r²SCAN-D4//ωB97X-D3(BJ) predicts that the gas-phase dissociative ionization e⁻ + Hf(SiMe3)(OMe)3 → Hf(OMe)3 + SiMe3⁺ + 2 e⁻ (remark: not checked against measurements) has a minimum energy thermochemically required for the reaction at 0 K of 8.87 eV.
optB88-vdW//rev-vdW-DF2 gives the decomposition of surface-bound NH2N to surface-bound NHN and hydrogen adatom on Mo(111) (remark: not checked against measurements) a reaction energy E_rxn, non-interacting separate adsorbates of -0.34 eV.
a collision-limit estimate on ωB97M-V//PBE0-D3(BJ) gives the gas-phase reaction TeH(CF3) → TeH + CF3 (remark: not checked against measurements; spin-orbit coupling is treated only roughly) an upper-bound log10 k(p→∞) at 200 °C, with k in s⁻¹ of -6.2, an upper-bound log10 k(p→∞) at 300 °C, with k in s⁻¹ of -2.2 and an upper-bound log10 k(p→∞) at 400 °C, with k in s⁻¹ of 0.7.
r²SCAN-D4//ωB97X-D3(BJ) predicts that the gas-phase dissociative electron attachment e⁻ + Pd(acac)2 → Pd(acac)⁻ + acac (acac: acetylacetonato) (remark: not checked against measurements) has a minimum energy thermochemically required for the reaction at 0 K of 3.19 eV.
PBEsol+SOC + Landauer transport predicts that the asymmetric 26.5° grain boundary (7 -12 4)/(-13 -6 2) (Σ19) in fcc Ir (remark: the same calculation in r2SCAN missed its lab check) has a resistance-area product of 0.630 fΩ m², a mean electron reflection probability for incidence from the (7 -12 4) grain of 54.6 %, a mean electron reflection probability for incidence from the (-13 -6 2) grain of 55.3 % and a specific Landauer conductance (per unit area) of 0.8720 ×10¹⁵ S/m².
rev-vdW-DF2 predicts that chain-C6 adsorbed on Ni-terminated δ-Ni2Si(100) (axes b < a < c) (chain-C6: a chain of bare carbon atoms) (remark: this method missed its lab check) has an E_f (vs. CH4(g), H2(g)) of 11.33 eV.
r²SCAN-D4//ωB97X-D3(BJ) gives the gas-phase dissociation AlH2(iBu) → AlH2 + iBu (remark: not checked against measurements) a D_0 of 3.01 eV.
r2SCAN predicts that Zn/Hf co-substituted wurtzite AlN with cation-site fractions of 16.7% Zn and 16.7% Hf ((0001) epitaxial film, +1% biaxial strain, alloy modeled by one Al32Zn8Hf8N48 SQS) (remark: not checked against measurements) has an a-axis lattice constant of 3.251 Å and a lattice constant c of 5.019 Å.
ωB97M-V//ωB97X-D3(BJ) predicts that gaseous Sn(NCO)3 (name: tris(isocyanato)tin) (remark: not checked against measurements) has an adiabatic ionisation potential (AIP) of 8.55 eV.
CCSD(T)//ωB97X-D3(BJ) gives the gas-phase dissociative ionization e⁻ + RhOI → RhO⁺ + I + 2 e⁻ (remark: not checked against measurements; some of this molecule's thresholds have a large triples correction) a minimum energy thermochemically required for the reaction at 0 K of 10.96 eV.
LDA gives monolayer SnS in the SnS-type structure (at +4% strain along the zigzag axis with the other axis held, in a form with the polar displacement turned along the zigzag axis, on the polar form's lattice) (remark: not checked against measurements; the polar form is unstable) a relative energy (polar phase set to zero) of -15.64 meV per 4-atom cell.
HSE06 gives Hg substituting for Hf in monoclinic HfO2 (μ_tot(q = -1) = 1 μB, μ_tot(q = -2) = 0 μB) (remark: such energies were too low in their lab check) a vertical emission energy for radiative capture of an electron by the defect in charge state -1 of 3.32 eV and a vertical absorption energy for exciting an electron from the defect at charge -2 to the conduction band of 5.09 eV.
r²SCAN+rVV10//rev-vdW-DF2 predicts that *AlClI2 → *AlI2 + *Cl on the Al/Rh-terminated RhAl(110) facet (remark: this method puts whole depositions too far uphill; a pose with a barely broken bond is lower) has a reaction energy E_rxn, non-interacting separate adsorbates of -0.04 eV.
r2SCAN gives an In atom (bonded to 6 O at 2.12 to 2.30 Å) in In-Ga-Zn oxide (amorphous, 3:1:2 metal atomic ratio) (quenched sample no. 4, free of defects) (remark: such values missed their lab check, which had only other elements; a learned potential made the glass) a ¹¹⁵In nuclear quadrupole coupling constant (C_Q) of -75 MHz and an EFG asymmetry parameter η of 0.66.
ωB97M-V//ωB97X-D3(BJ) predicts that the dissociation of gas-phase GeBr2I⁺ into GeBrI⁺ and Br (remark: not checked against measurements) has an E_diss at 0 K of 2.80 eV.
a collision-limit estimate on ωB97M(2)//PBE0-D3(BJ) gives the gas-phase reaction PMe2(NEtMe) → PMe2 + NEtMe (remark: not checked against measurements) an upper-bound log10 k(p→∞) at 200 °C, with k in s⁻¹ of -12.8, an upper-bound log10 k(p→∞) at 300 °C, with k in s⁻¹ of -7.1 and an upper-bound log10 k(p→∞) at 400 °C, with k in s⁻¹ of -3.1.
r2SCAN predicts that an O atom (bonded to 3 In and 1 Ga; 3.52 Å from the defect) at interstitial H (charge -1; as H on metal; nearest metals Zn at 1.8 Å, In at 1.8 Å, In at 2.8 Å, Ga at 2.9 Å and In at 3.0 Å) in amorphous In-Ga-Zn oxide (In:Ga:Zn = 4:1:1) (remark: such values missed their lab check; a learned potential made the glass; usually not the lowest form at this charge) has a C_Q(¹⁷O) of 3.99 MHz and an EFG asymmetry parameter η of 0.32.
PBE0-D3(BJ) gives gaseous Al(acac)3 (acac: acetylacetonato) a magnitude of the dipole moment of 0.29 D, a highest occupied molecular orbital eigenvalue, ε_HOMO of -6.42 eV, a theoretical energy difference between the LUMO and the HOMO of 5.24 eV, an E_ZPVE of 897.3 kJ mol⁻¹, a molar entropy under standard conditions of pressure, 298 K of 687 J/(mol K) and an ω of the strongest IR band (harmonic) of 1664 cm⁻¹.
HSE06 ΔSCF on r²SCAN geometries gives N on a lattice site in diamond cubic Si [Fd-3m, #227] (charge -1, atom: Si with 3 Si at 2.32 to 2.33 Å, 3.1 Å from the defect) (remark: such values missed their lab check; one k-point can split like atoms by about 0.3 eV; the frozen core may make Si's shifts 10 to 20% too large) a ΔEB(Si 2p) relative to the perfect crystal of -1.40 eV.
r²SCAN+rVV10 gives one Hf atom on free-standing graphene bearing a double vacancy with 4 rim substitutions alternating between N and O (adsorption site, 70-atom periodic sheet) a work function of the face carrying the atom of 3.86 eV.
r²SCAN + Landauer transport predicts that Ru at the Σ11 (113)[1-10] STGB of Rh (fcc) (solute in place of Rh, solute density per area 1.19 nm⁻²) (remark: this method missed its lab check on pure metals' clean boundaries; the solute hardly binds there; the solute's site lies off the boundary plane; may not be converged) has a ΔRA relative to the clean boundary of 0.014 fΩ m², a resistance-area product of 0.208 fΩ m², a mean electron reflection probability of 32.9 % and a specific Landauer conductance (per unit area) of 1.584 ×10¹⁵ S/m².
ωB97M-V/C-PCM//B3LYP-D4 predicts that Si–O hydrolysis (cluster: Si(OH)2F-OSi(OH)3, model for: SiO2, reagent and solvent: water) (associative reaction in pure water with 3 more waters included explicitly, alternative to the lowest route found) (remark: this method missed its lab check) has an overall free-energy barrier ΔG‡ (25 °C, largest climb from the reactants or any earlier minimum) of 57.1 kJ mol⁻¹.
HSE06 on r²SCAN+rVV10 geometries gives Pca2₁ ZrO2 with 12.5% Te on the cation sites (0 GPa, one Zr28Te4O64 quasirandom supercell, lowest of the unconstrained ferroelectric switching paths found, 32 formula units) (remark: not checked against measurements) a barrier height for polarization switching of 54.7 meV per formula unit.
r²SCAN+rVV10 gives the reaction O-H* + MoCl5 → O-MoCl4* + HCl at a full inhibitor layer of acetylacetone (enol) (bound by Hacac + OH* → C5H7O2* + H2O; 3.0 per nm²) on hydroxylated monoclinic ZrO2(-111), with 4.5 bridging OH per nm² (1.33 nm² cell) (remark: an unconfirmed saddle) a TS bond length of the reacting H–Cl pair of 1.41 Å, a TS bond length of the reacting Mo–O pair of 1.81 Å, a TS bond length of the reacting O–H pair of 1.39 Å and a TS bond length of the reacting Mo–Cl pair of 2.64 Å.
RPBE//rev-vdW-DF2 gives the reaction Al(CH3)2* + TiF4* → Al(CH3)2F* + TiF3* on Al-terminated Al3Ti(110) (remark: this method puts whole depositions too far uphill) a reaction energy E_rxn, non-interacting separate adsorbates of 0.42 eV.
r²SCAN-D4/SMD//B3LYP-D4 predicts that Si-C bond breaking in the Si(OH)3-CH2SiH3 model cluster for SiC or SiCO (etch species: NH2O⁻, solvent: water) (microsolvated by 3 extra waters, 1 mol/L etchant, associative route) (remark: this method missed its lab check; the change with temperature is unreliable; B3LYP-D4 and ωB97M-V disagree, so the saddle may be misplaced) has a decadic logarithm of the Eyring–Polanyi rate per bond in s⁻¹ at 80 °C with etchant at 1 mol dm⁻³ of -6.0.
rev-vdW-DF2 predicts that CH2CC adsorbed on RhSi(011) (MnP type, b < a < c setting) with Si termination has a shortest adsorbate-to-substrate C–Si bond distance of 1.80 Å, a shortest adsorbate-to-substrate C–Rh bond distance of 2.08 Å, a length of the longest C-C bond within the adsorbed species of 1.45 Å and an internal C-H bond length of the adsorbate of 1.09 Å.
optB88-vdW//PBE0-D3(BJ) predicts that the gas-phase reaction C2H4 → C2H2 + H2 (remark: not checked against measurements) has an enthalpy of reaction at 298 K of 175.5 kJ mol⁻¹.
B3LYP-D4/C-PCM predicts that the first intermediate in the aqueous cleavage of the Al-O bond of Al(OH)2(H2O)-OSi(OH)3 (a cluster model of a silicate of Al) by HF2⁻ with NH4⁺ (3 further explicit waters, etchant at 1 mol/L, its parts already together, a path on which the metal first binds the new group; at this point: with the bond whole and a new group other than water on the metal) has a r(Al–O_leaving) of 1.742 Å, an interatomic distance between Al and F in the new bond of 1.697 Å and an angle between the newly bound group and the leaving group at the reaction center of 111 deg.
r²SCAN on r²SCAN+rVV10 geometries predicts that a surface O atom (bonded to 3 Ti, and to Hf of the adsorbate; 1.1 Å below the adsorbate-free surface's top heavy atom) beside the adsorbed product of the step HfCl4 → HfCl3* + Cl* on bare (110)-oriented surface of rutile-structured TiO2 (surface coverage 0.87 nm⁻²) (remark: the product may have lower forms) has a Bader effective charge of oxygen in the ground state of -1.25 e and a q_Bader(O) with the core hole (hole charge included) of -0.81 e.
HSE06 on r²SCAN+rVV10 geometries gives an SnS-type monolayer of SnTe (relaxed from a polar start) (remark: not checked against measurements) a valence band maximum relative to the vacuum above (at 0.80 of the way from Γ to X) of -4.304 eV and an EC − E_vac,top at 0.83 of the Γ→Y path of -3.205 eV.
r²SCAN ΔSCF gives the metal atom (of those within 4 Å) whose 1s level changes most at interstitial H (charge +1) in In-Ga-Zn oxide (amorphous, 10:1:1 metal atomic ratio) (remark: not checked against measurements; a learned potential made the glass; without the cell's charged background, about 0.2 eV higher per unit of positive charge) a mean shift in Zn 2p core-electron binding energy (ΔCEBE) across 5 sites where the atom is zinc, measured from that element's average in the defect-free film of 0.32 eV, a lowest shift in Zn 2p core-electron binding energy (ΔCEBE) among 5 zinc sites, measured from the zinc mean in the defect-free film of 0.14 eV and a maximum ΔEB(Zn 2p) over 5 Zn-occupied sites, referenced to the mean for Zn in the defect-free film of 0.50 eV.